According to r²SCAN+rVV10, Se₆SrY₄ [#63] has a number of 4d electrons per yttrium atom in filled states of 2.0, a number of 4p electrons per selenium atom in filled states of 4.8 and a barycentre of the filled part of the Se 4p band referenced to the Fermi energy of -4.27 eV.

At the r²SCAN level, MnN₃U₂ [#71] shows an intraband plasma frequency of 2.60 eV, an rms Fermi velocity ⟨v_F²⟩^(1/2) of 2.52 ×10⁵ m/s, a product of resistivity and mean free path of 21.1 ×10⁻¹⁶ Ω m², a min. plasma freq. of 1.65 eV, a max. plasma freq. of 3.35 eV and a ρ × λ (best axis) of 15.3 ×10⁻¹⁶ Ω m².